DFT results

SbP in R3m, sheet, 1 layer by HSE06+D3(BJ) → calculated band gap 2.44 eV
rhombohedral strontium nickel oxide SrNi4O8 in R-3m, Pd dopant on a Ni site (Pd_Ni) (site 1 of 2), 1 in 8 by r²SCAN+rVV10 → net spin moment of the cell 4 μB, largest spin moment on one atom 0.874 μB
monoclinic Sn4TiS8Se2 in C2/m, isolated sheet, 1 layer by rev-vdW-DF2 → electron affinity 6.00 eV
tetragonal WPt5Cu4 intermetallic in P4/mmm, (110) surface plane, 7.8 Å film by vdW-DF → density of states within about 0.2 eV of the Fermi level 0.621 states/eV per atom
orthorhombic NbAu intermetallic in Cmme, W dopant on a Nb site (W_Nb), 1 in 16 by HSE06 → substitution energy 0.78 eV
rhombohedral Sc4Ru3Ga intermetallic in R-3m, neutral Ru vacancy (V_Ru) (8-fold site), 32-atom cell, from the pure elements by PBEsol → formation energy 1.49 eV
trigonal Te in P3121, substitutional Sn dopant (Sn_Te), 1 in 27 by vdW-DF → calculated gap between filled and empty levels 0.000 eV
monoclinic Rh2Pt4In5Sn3 intermetallic in Pm by HSE06 → volume 20.7 Å³ per atom
hexagonal MnIr3 intermetallic in P-6m2 by PBEsol+DMFT → largest lasting moment of a d shell in the paramagnet 0.561 μB, largest instantaneous moment of a d shell 2.189 μB, mass enhancement of the quasiparticles 1.244
BaAu2Sn in P63/mmc, Ge substituting for Sn, 1 in 8 by r2SCAN → density of states within about 0.4 eV of the Fermi level 0.451 states/eV per atom
orthorhombic tantalum niobium manganese boride TaNbMnB4(010) surface in Imm2, 4.8 Å film by r2SCAN → density of states within about 0.2 eV of the Fermi level 0.375 states/eV per atom, spin polarisation near the Fermi level 2.76 %, largest spin moment on one atom 3.750 μB
Ru3Rh in P-6m2, Co substituting for Rh (site 2 of 2), 11.1% Co by r2SCAN → density of states within about 0.4 eV of the Fermi level 0.903 states/eV per atom, spin polarisation near the Fermi level 1.23 %, largest spin moment on one atom 1.874 μB
orthorhombic francium chromium selenide Fr2CrSe2 in Ibam, Li dopant on a Cr site (Li_Cr), 1 in 6 by PBEsol → lattice constant a 7.465 Å, lattice constant b 14.49 Å, lattice constant c 6.710 Å, mean distance from the doped site to its 4 nearest neighbours 2.627 Å, change in volume per atom -0.162 %
Au in C2/m, (110) surface, 9.9 Å film by PET-OMat-S (machine-learned potential) → surface energy 0.60 J/m² [observed: Au (Fm-3m): mean surface energy 1.4 J/m² (solid-vapor)]
MgSc4Ag, (101) film, about 13 Å thick, with Zr for the outermost Sc by PBEsol → mean distance to the nearest neighbour 3.009 Å, height between the outermost atoms 11.12 Å, distance from a replaced site to the nearest atom of the rest of the film 2.970 Å
rhombohedral CaAu2Zn2Ga2 intermetallic in R-3m, Ag dopant on a Zn site (Ag_Zn), 1 in 8 by MS0 (remark: doubtful: it includes the strain energy of another functional's geometry) → substitution energy 0.28 eV
rhombohedral V3Ru2Fe2 intermetallic in R-3m, (0001) surface plane, 5.9 Å film by r²SCAN+rVV10 (remark: doubtful) → calculated band gap 0.00 eV
monoclinic Cu2Ge3O8 in C2/m by PBEsol (remark: not the ground state; without LO-TO splitting) → highest zone-center phonon frequency 701 cm⁻¹
tetragonal Hf5MnFe4 intermetallic in P4/mmm by HSE06 (remark: doubtful: the run may have ended in a false, metastable or unconverged electronic or spin state) → density of states within about 0.2 eV of the Fermi level 0.179 states/eV per atom, spin polarisation near the Fermi level -35.39 %, largest spin moment on one atom 1.055 μB
rhombohedral Y2SiSe(11-20) surface in R-3m, 8.1 Å film by HSE06 (remark: doubtful: it includes the strain energy of another functional's geometry) → surface energy 1.27 J/m²
monoclinic gallium tantalum oxide GaTaO4(110) surface in C2/m, 10.8 Å film by MS-PBEl → ionization potential 6.97 eV
Te2Se, neutral antisite Se on the Te sublattice (Se_Te) (3-fold site) in a sheet, 48-atom cell, Se-rich by HSE06 → formation energy 0.09 eV
orthorhombic thallium nickel oxide TlNiO3(001) surface in Pnma, 5.2 Å film by PBEsol → surface energy 0.89 J/m²
cubic MgAu2Sn intermetallic in Fm-3m, (110) surface plane, 7.1 Å film by MVS (remark: doubtful) → density of states within about 0.2 eV of the Fermi level 0.294 states/eV per atom
CrB-type NbB in Cmcm, Ir substituting for Nb, 1 in 14 by MS-B86bl (remark: doubtful: it includes the strain energy of another functional's geometry) → substitution energy 1.91 eV
orthorhombic calcium iridium platinum silicide Ca2Ir3PtSi4 in C222, Ga dopant on a Si site (Ga_Si) (site 2 of 3), 1 in 12 by r2SCAN → density of states within about 0.4 eV of the Fermi level 0.444 states/eV per atom
orthorhombic Cu10Hg4AlGa intermetallic in Cmmm by r2SCAN → density 11.24 g/cm³, mean distance to the nearest neighbour 2.565 Å, lattice constant b 12.59 Å, mean distance from Al to its 8 nearest neighbours 2.514 Å, mean distance from Ga to its 8 nearest neighbours 2.499 Å
Cd5Zn3S6Te2 in R3m, Hg substituting for Cd (site 5 of 5), 1 in 15 by HSE06 → calculated widest gap near the Fermi level 0.337 eV, calculated gap between filled and empty levels 0.337 eV
Pb5S2Se3 in Immm, neutral Se vacancy (site 1 of 2), 30-atom cell by r2SCAN → mean outward shift of the defect site's first shell of neighbours -0.103 Å, largest shift of a host atom 0.212 Å
monoclinic Zn3Be2SSe4 in Cm by r2SCAN → formation energy -0.90 eV per atom
cubic UNi4Al intermetallic in F-43m by r²SCAN+rVV10 → density of states within about 0.4 eV of the Fermi level 1.478 states/eV per atom
PdTeI2 in P21/m, sheet, 2 layers by r²SCAN+D3(BJ) → ionization potential 5.71 eV